DFT results

formula & space group & system & theory & remark & room-temperature resistivity [μΩ-cm] \\
\hline
LaCu2AsP & I4mm, no. 107 & - & DFT-r2SCAN & - & 34 \\
CaMgAu2Si & I-4m2, no. 119 & - & DFT-r2SCAN & - & 30 \\
IrCuSn4 & P4/mmm & - & DFT-r2SCAN & - & 18 \\
CaNi4AsP2 & P4/mmm, no. 123 & - & DFT-r2SCAN & - & 22 \\
SrAg2GeP & I4mm, no. 107 & - & DFT-PBEsol & - & 15 \\
Hf2SnAs3 & P-4m2, no. 115 & - & DFT-PBEsol & - & 32 \\
Ni4ZnAl3 & P4/mmm, no. 123 & - & DFT-PBEsol & - & 7 \\
TiZr2Si2 & P4/mbm, no. 127 & in the TiTa2Si2 lattice & DFT-r2SCAN & - & 33 \\
Au4Sc & I4/m, no. 87 & - & DFT-PBEsol & - & 10 \\
Ca2MgGa3 & R-3m, no. 166 & - & DFT-PBEsol & - & 15 \\
V3Mo & Cmcm, no. 63 & - & DFT-PBEsol & - & 21 \\
LaPt2As2 & I4/mmm, no. 139 & - & DFT-r2SCAN & - & 29 \\
HfTaZn & Fmmm, no. 69 & - & DFT-PBEsol & - & 47 \\
BaAlAu2Ga & I-4m2, no. 119 & - & DFT-PBEsol & - & 30 \\
HfZrC2 & Pmmn, no. 59 & - & DFT-PBEsol & - & 15 \\
Ti6GaAs2 & P-62m, no. 189 & - & DFT-PBEsol & doubtful & 36 \\